First-principles data

TaCu2Al [P4mm], Cd substituting for Al, 1 in 8 by r2SCAN meta-GGA -> energy of substitution 1.45 eV